Simulation summary

Task: estimate the r²SCAN result for melt-quenched amorphous HfTiSiZrOx (Hf:Ti:Si:Zr = 55:20:17:8) (remark: a learned potential made the glass).
Answer: low-frequency dielectric constant 17.1

Task: estimate the r²SCAN result for melt-quenched amorphous hafnium silicon strontium oxynitride (Hf0.58Si0.3Sr0.12O0.882N0.665) (remark: a learned potential made the glass).
Answer: low-frequency dielectric constant 18.3

Q: What does r²SCAN give for melt-quenched amorphous Al0.61Mg0.17B0.14Ti0.08Ox (remark: a learned potential made the glass)?
A: The low-frequency dielectric constant is 9.85.

Q: What does r²SCAN give for melt-quenched amorphous Te0.5As0.35Ge0.15 (remark: a learned potential made the glass)?
A: The low-frequency dielectric constant is 21.6.

Q: What does r²SCAN give for melt-quenched amorphous La0.47Ti0.29Al0.14Si0.1Ox (remark: a learned potential made the glass)?
A: The low-frequency dielectric constant is 20.3.

Task: estimate the r²SCAN result for melt-quenched amorphous Si0.75Zr0.17B0.08Ox (remark: a learned potential made the glass).
Answer: low-frequency dielectric constant 5.11

Task: estimate the r²SCAN result for melt-quenched amorphous silicon aluminum oxynitride (Si0.95Al0.05O0.522N0.969) (remark: a learned potential made the glass).
Answer: low-frequency dielectric constant 7.07

Task: estimate the r²SCAN result for melt-quenched amorphous AlLaOx (Al:La = 66:34) (remark: a learned potential made the glass).
Answer: low-frequency dielectric constant 15.1

Q: What does r²SCAN give for melt-quenched amorphous Si0.38C0.35H0.21O0.06 (2.064 g/cm3) (remark: a learned potential made the glass)?
A: The low-frequency dielectric constant is 7.04.

Task: estimate the r²SCAN result for melt-quenched amorphous Si0.67Li0.33Ox (remark: a learned potential made the glass).
Answer: low-frequency dielectric constant 5.30

Task: estimate the r²SCAN result for melt-quenched amorphous Ta0.68Hf0.24Si0.08Ox (remark: a learned potential made the glass).
Answer: low-frequency dielectric constant 15.1

Q: What does r²SCAN give for melt-quenched amorphous Se0.46Ge0.29As0.25 (remark: a learned potential made the glass)?
A: The low-frequency dielectric constant is 11.9.